At the rev-vdW-DF2 level, NCl [P-1] shows an a of 3.746 Å, a b of 5.056 Å, a lattice constant c of 5.252 Å, a volumetric mass density of 1.742 g cm⁻³, a mean nearest-neighbour distance of 1.559 Å and a shortest interatomic distance involving N of 1.111 Å.

According to DFT-r2SCAN, In<sub>4</sub>GaAsSb<sub>4</sub> [Imm2] (+1.6% biaxial strain in the (001) plane, other dimensions held) has a mean nearest-neighbour distance of 2.772 Å, a minimum first-shell distance around As of 2.721 Å and a longest As–neighbour distance in the first coordination sphere of 2.722 Å.

According to HSE06+D3(BJ), C28H16N2 [C2/c] (+3.6% shear strain between [010] and [001]) (remark: doubtful: the cell isn't fully relaxed) has a calculated E<sub>g</sub>^dir of 2.220 eV, a total energy per atom referenced to zero strain of 0.066 meV atom⁻¹ and a shear stress of 0.061 GPa.

According to PET-OMat-S (machine-learned potential), Sc<sub>4</sub>AgNi<sub>2</sub>Mg [R-3m] (remark: without LO-TO splitting) has a highest Γ-point phonon frequency of 300 cm⁻¹.

At the DSH level, Li<sub>6</sub>UO<sub>6</sub> [R-3m] (+3% biaxial strain in the (0001) plane, other dimensions held) shows a calculated E<sub>g</sub>^dir of 6.477 eV.

At the MACE-MPA-0 (machine-learned potential) level, CsRbH<sub>2</sub>Cl<sub>4</sub> [I422] (at 0.5 GPa) shows a V/N of 28 Å3/atom.

At the HISS+SOC level, CsRbNiC<sub>2</sub> [P-6m2] (remark: without LO-TO splitting) shows a highest Γ-point phonon frequency of 1904 cm⁻¹.

At the BEEF-vdW level, TaVPd<sub>10</sub> [C2/m] shows a V/N of 16 Å3/atom.

According to MACE-MPA-0 (machine-learned potential), HfTa<sub>3</sub>C<sub>4</sub> [C2/m] has a K<sub>0</sub> of 358 GPa.

According to DFT-PBEsol, Si<sub>3</sub>Ge<sub>5</sub>O<sub>16</sub> [P1] has an average electron effective mass of 0.44 m₀.

At the DFT-PBEsol level, LaYFe<sub>2</sub>CGe<sub>2</sub> [Cm] (+0.5% uniaxial strain along [100]) shows a density of states N(E) averaged over approximately E<sub>F</sub> ± 0.2 eV of 0.536 states/eV per atom, a total energy per atom referenced to zero strain of 0.248 meV atom⁻¹ and a longitudinal stress in uniaxial tension (+) or compression (−) of 1.058 GPa.

At the rVV10 level, C<sub>3</sub>H<sub>8</sub>ClNO<sub>4</sub> [P2<sub>1</sub>/c] (at 2 GPa) shows a calculated band gap E<sub>g</sub> of 5.8 eV.

According to optB88-vdW, V<sub>3</sub>Pt<sub>5</sub> [P4/mmm] has a density of states N(E) averaged over approximately E<sub>F</sub> ± 0.2 eV of 0.839 states/eV per atom.

According to PET-OMat-S (machine-learned potential), BeHg<sub>3</sub>SeTe<sub>3</sub> [Amm2] (at 1 GPa) has a V/N of 31 Å3/atom.

At the DFT-PBEsol level, MgIrLi<sub>2</sub> [I4/mmm] (remark: without LO-TO splitting) shows a highest Γ-point phonon frequency of 443 cm⁻¹.

According to DFT-PBEsol, BaPbSn2O6 [R32] (remark: without LO-TO splitting) has a highest Γ-point phonon frequency of 723 cm⁻¹.

Experimentally, unstrained Ag3CuS2 (tetragonal, I41/amd) has a band gap of 1.05 eV (298 K, direct, approximate value). According to DFT-HSE06, Ag<sub>3</sub>CuS<sub>2</sub> [I4<sub>1</sub>/a] (+1.6% biaxial strain in the (001) plane) has a calculated band gap E<sub>g</sub> of 2.0 eV.

At the mBEEF level, Ir8Li3HgGe4 [I4/mmm] (remark: doubtful: it includes the strain energy of another functional's geometry) shows an E<sub>f</sub> of -0.1 eV/atom.

At the SCAN+rVV10 level, BaMgPH [P4/nmm] shows a V/N of 22 Å3/atom.

According to DFT-HSE06, TaNi [Pm-3m] (remark: without LO-TO splitting) has a highest Γ-point phonon frequency of 130 cm⁻¹.

According to DFT-PBEsol, TiMnAs [P-62m] (spins 120° order) has a V/N of 13 Å3/atom.

According to DFT-PBEsol, CrRhGa [P3m1] (remark: doubtful) has an E<sub>f</sub> of -0.3 eV/atom.

At the DFT-PBEsol level, MoIr<sub>3</sub>Al<sub>2</sub> [P4/mmm] (remark: without LO-TO splitting) shows a highest Γ-point phonon frequency of 415 cm⁻¹.

According to AM05, Co<sub>2</sub>AgCu<sub>2</sub>In [P-6m2] has a calculated band gap E<sub>g</sub> of 0.0 eV.